At the TASK level, TiMgN2 (space group P3m1) (remark: doubtful) shows a hole mass (harmonic mean over directions) of 0.520 m_e. According to DFT (LDA), C5H8BrIN2OTe (space group P-1) (remark: doubtful) has a hole mass (harmonic mean over directions) of 3.365 m_e. According to r2SCAN+D3(BJ), C7H3F2N (space group P21/m) (at 1.5 GPa) (remark: doubtful) has a hole mass (harmonic mean over directions) of 2.576 m_e. According to PBEsol+D3(BJ), Al2Ga4P3As3 (space group Pm) has a hole mass (harmonic mean over directions) of 0.188 m_e. At the DFT-PBEsol level, TiIn2CoO6 (space group R3) (remark: doubtful: the gap is so narrow that the bands may be inverted) shows a hole mass (harmonic mean over directions) of 4.523 m_e. At the DFT-PBEsol level, Mg5SnSe4Te2 (space group P3m1) shows a hole mass (harmonic mean over directions) of 1.603 m_e. According to AM05, MgCdZnHgS4 (space group Pmm2) has a hole mass (harmonic mean over directions) of 0.393 m_e. According to HLE17, wolframite-type VInO4 (space group P2/c) (+2.4% biaxial strain in the (001) plane, other dimensions held) has a hole mass (harmonic mean over directions) of 1.588 m_e. According to DFT-PBEsol, BaSrTi2Sn4O12 (space group I4mm) (+1% biaxial strain in the (001) plane) has a hole mass (harmonic mean over directions) of 1.005 m_e, an energy relative to the unstrained cell of 1.432 meV/atom and a mean in-plane stress, positive in tension of 1.992 GPa. According to SG4, gamma-TeO2 (space group P212121) (+2% uniaxial strain along [001]) has a hole mass (harmonic mean over directions) of 3.669 m_e, a median energy of the optical transitions of 6.000 eV, an energy relative to the unstrained cell of 0.457 meV/atom and a uniaxial stress, positive in tension of 0.665 GPa. According to DFT-r2SCAN, TaCs3O4 (space group I-42m) has a hole mass (harmonic mean over directions) of 2.655 m_e. According to DFT-r2SCAN, Zn3PbTe4 (space group R3m) has a hole mass (harmonic mean over directions) of 0.442 m_e. At the v2-sregTM level, NaAlSiSe4 (space group I-4) shows a hole mass (harmonic mean over directions) of 1.306 m_e. At the vdW-DF2 level, Sn3SiO8 (space group I-42m) (on the lattice of Zr3SiO8) (remark: doubtful) shows a hole mass (harmonic mean over directions) of 3.124 m_e. At the r2SCAN+rVV10 level, Cd2Pb4O4BrCl3 (space group P1) (+0.75% biaxial strain in the (010) plane) shows a hole mass (harmonic mean over directions) of 1.363 m_e, an energy relative to the unstrained cell of 0.643 meV/atom and a mean in-plane stress, positive in tension of 0.655 GPa. According to DFT-PBEsol, Sc2TaNbO8 (space group Pnc2) (-1.2% biaxial strain in the (001) plane) (remark: doubtful) has a hole mass (harmonic mean over directions) of 0.892 m_e.